First-principles data

Crystal & Symmetry & System & Method & Remark & Substitution energy E_sub [eV] \\
\hline
AsGa3Sb2 & P3m1 & Sb-site Sn (site 1 of 2), sublattice concentration 1/8 & RPBE & doubtful: it includes the strain energy of another functional's geometry & 0.7 \\
Sr2ZnMoO6 & I4/m & V substituting for Mo, 1 in 4 & DFT (PBE) & doubtful: it includes the strain energy of another functional's geometry & 1.0 \\
Hf2SSe2Te & P3m1 & Te-site Sb, sublattice concentration 1/4 & r²SCAN+D3(BJ) & - & 1.5 \\
Co8GeSi7 & R3 & Co-site Ni (site 4 of 4), sublattice concentration 1/16 & SevenNet-l3i5 (machine-learned potential) & - & 0.3 \\
Cu2HfP2 & P-3m1 & O substituting for P, 1 in 12 & SCAN & doubtful: it includes the strain energy of another functional's geometry & -1.3 \\
AlP & Imm2 & P-site Ge, biaxial ε∥ = +0.8% on (110), doping level 1/16 & DFT (PBE) & - & 2.4 \\
Hf8N5 & P-4m2 & N-site C (site 3 of 4), sublattice concentration 1/10 & PET-MAD-S 1.6 (machine-learned potential) & - & 1.5 \\
Co9S8 & I4/mmm & Co-site Ni (6-fold site), sublattice concentration 1/18 & DFT-LDA & doubtful: it includes the strain energy of another functional's geometry & 0.5 \\